Computed values

## La₂Pt₆Zn, thin film exposing the (0001) face, ca. 12 Å thick, in the ordered crystal's own setting, outermost Pt sites occupied by Ni
DFT-PBEsol results
average nearest-neighbor distance: 2.575 Å
thickness between the outermost atoms: 9.233 Å
d_NN between a substituted site and the rest of the film: 2.402 Å

## ZrWN2 in P-6
DFT (LDA) results
D(E) averaged from about 0.4 eV below to about 0.4 eV above E_F: 0.174 states/eV per atom